DFT results

a shorted capacitor of tetragonal (P4mm) PbZr0.5Ti0.5O3 (001) between Cr(001) electrodes, 16 cation planes thick, ending in (Zr,Ti)O2 below and PbO above, ordered alloy, bcc Cr strained to fit the film, abrupt single-domain model, polarized toward the top interface, planes counted from the interface that the polarization points away from by r²SCAN+rVV10 (remark: not checked against measurements) -> density of states at the Fermi level in cation plane 7 1.1e-05 per eV per cation, density of states at the Fermi level in cation plane 8 1.6e-05 per eV per cation, density of states at the Fermi level in cation plane 9 5.6e-06 per eV per cation, density of states at the Fermi level in cation plane 10 0.00013 per eV per cation, density of states at the Fermi level in cation plane 11 5.8e-05 per eV per cation, density of states at the Fermi level in cation plane 12 0.0012 per eV per cation
single In adatom at a square-microfacet (A-type) step on the Zn(0001) surface by RPBE (remark: the same calculation in r2SCAN+rVV10 missed its lab check on barriers) -> hopping barrier along the step's foot 0.055 eV, barrier for descending the step by a hop, from its upper edge 0.122 eV, barrier for descending the step by exchange, from its upper edge 0.066 eV